DFT results

| formula | system | method | remark | result |
|---|---|---|---|---|
| gas-phase ion-pair formation e⁻ + AlCl2(OiPr) → AlCl2⁻ + OiPr⁺ (rearranged) + e⁻ | - | CCSD(T)//ωB97X-D3(BJ) | not checked against measurements | thermochemical threshold at 0 K 8.33 eV |
| gas-phase ion-pair formation e⁻ + ZrMeCl3 → ZrMeCl2⁺ + Cl⁻ + e⁻ | - | PBE0-D3(BJ)//ωB97X-D3(BJ) | not checked against measurements | thermochemical threshold at 0 K 8.81 eV |
| 8-formula-unit anatase TiO2 cell containing 1 Gd_Ti and 1 F_O | lowest arrangement found, stress-free, space group Cm, the ideal anatase cell's axes a ≤ b | PBEsol on r²SCAN+rVV10 geometries | this method missed its lab check | electronic dielectric constant along a 5.74; ε_∞ (E ∥ b) 6.26; clamped-ion dielectric constant in the c direction 5.67 |
| clean Ir(111) surface | surface Ir atom (bonded to 9 Ir, and to Se of the adsorbate; 0.1 Å above the adsorbate-free surface's top heavy atom; one of 2 alike) beside reacted H2Se (split into Se (on Ir) and 2 × H (on Ir)), coverage 0.98 per nm² | PBEsol ΔSCF on r²SCAN+rVV10 geometries | its lab check passed, but had no case like this; other products may be lower | binding energy E_b of the iridium 4f7/2 level with respect to the Fermi energy after calibration to one experimental line 60.53 eV; ΔBE(Ir 4f7/2) vs. the substrate peak -0.28 eV |